Q: What does rev-vdW-DF2 on r2SCAN+rVV10 geometries give for one Cl2 molecule in phosphosilicate glass (PSG) with P:Si = 1:8 (Si₃₂P₄O₇₄ model) (closest guest–host pair Cl···O at 2.72 Å, in one cell's bottleneck, bounded by a ring of 8 Si, 1 P and 9 O and centred 2.17 Å from the nearest atom of the glass without the guest) (remark: not checked against measurements; the glass is a bond-switching model)?
A: The activation energy of permeability (peak of the lowest-barrier path across the glass, gas-phase reference) is 1.21 eV and the bottleneck energy of the easiest diffusion path through the glass, relative to the most stable site is 1.56 eV.

Task: estimate the rev-vdW-DF2 result for a 5-layer stack of BN in Ab Bc Ab Ca Ac stacking (stacking listed bottom to top, anions in uppercase) (remark: not checked against measurements).
Answer: cell parameter a (kept at the isolated-layer value) 2.509 Å, Eb per interface 21.28 meV/Å^2, electrostatic potential offset between vacuum plateaus (top minus bottom) -145.9 mV and 2D sheet polarization normal to the plane (positive toward the top) -1.292 pC/m

Q: What does LDA give for B-doped wurtzite AlN with B on 16.7% of cation sites, filling adjacent (0001) planes one after another (σ = 0, Al₄₀B₈N₄₈ supercell, monodomain) (remark: the same calculation in r2SCAN+rVV10 missed its lab check)?
A: The piezoelectric strain constant d33 is 5.9 pm/V, the piezoelectric strain constant d31 is -2.3 pm/V, the piezoelectric strain constant d15 is -3.4 pm/V and the film piezoelectric modulus d33,f under substrate clamping, along c is 4.50 pm/V.

Task: estimate the PBE0-D3(BJ)//ωB97X-D3(BJ) result for the gas-phase dissociative electron attachment e⁻ + iPr-fmd → (CH3)2CHNCHNC(CH3)2 + H⁻ (parent molecule: the neutral radical of the N,N'-diisopropylformamidinato ligand) (remark: not checked against measurements).
Answer: thermochemical onset at 0 K 0.90 eV